DFT results

## Al1 Mo1 Ni1 Ta1 in F4̄3m, No. 216, Mo-site Re (ReMo), x_Re = 25%
PBEsol results
remark: doubtful: the average over energy may be far from the value at the Fermi level itself, and can even change the other way
average DOS within approximately ±0.4 eV of the Fermi level: 0.603 states/eV per atom

## SnSi4C2Ge3 in Cm
HISS results
average DOS within approximately ±0.4 eV of the Fermi level: 0.100 states/eV per atom

## YPt3P in Pm, As substituting for P, 1 in 6
PBEsol results
average DOS within approximately ±0.4 eV of the Fermi level: 0.469 states/eV per atom

## Au1 Rh3 Y4 in P4/mmm, No. 123, Y-site Hf (HfY) (13-fold site), substitution level 1/16
PBEsol results
average DOS within approximately ±0.4 eV of the Fermi level: 0.561 states/eV per atom

## N8 Ti7 Zr1 in Cmmm, No. 65
HISS results
average DOS within approximately ±0.4 eV of the Fermi level: 0.323 states/eV per atom

## Ga2 O1 Y6 in Fm3̄m, No. 225
MS1 results
average DOS within approximately ±0.4 eV of the Fermi level: 0.866 states/eV per atom

## TiMoAl6 in P4/mmm, Si substituting for Al (next to 8 Al and 4 Ti), 1 in 24
r2SCAN results
average DOS within approximately ±0.4 eV of the Fermi level: 0.316 states/eV per atom

## Pt2 S1 Se7 Ti2 in P3m1, No. 156, Se-site Cl (ClSe) (site 6 of 7), substitution level 1/21
HSE12 results
remark: doubtful: a missing or small moment may come from starting with too little spin, or none
average DOS within approximately ±0.4 eV of the Fermi level: 0.223 states/eV per atom

## Fe2Co3Ir7 in Cmmm
r2SCAN results
average DOS within approximately ±0.4 eV of the Fermi level: 1.008 states/eV per atom
spin polarization around the Fermi energy: -8.47 %
shear modulus (VRH average): 127.2 GPa
modulus of elasticity (Hill average): 329.2 GPa
maximum site-projected spin moment: 3.162 μ_B
alloy formation enthalpy from the Cmmm parent compounds Fe₅Ir₇ and Co₅Ir₇: -19.75 meV/atom

## Cu1 Ir1 Mg4 in I422, No. 97, Mg-site Pb (PbMg), substitution level 1/32
rMS-RPBEl results
average DOS within approximately ±0.4 eV of the Fermi level: 0.312 states/eV per atom

## B2 RuAl in Pm-3m, Sb substituting for Ru, 1 in 16
optB88-vdW results
average DOS within approximately ±0.4 eV of the Fermi level: 0.594 states/eV per atom

## Ca1 In1 Mg1 Sc1 in F4̄3m, No. 216, Sc-site Zr (ZrSc), substitution level 1/8
HSE06 results
average DOS within approximately ±0.4 eV of the Fermi level: 0.508 states/eV per atom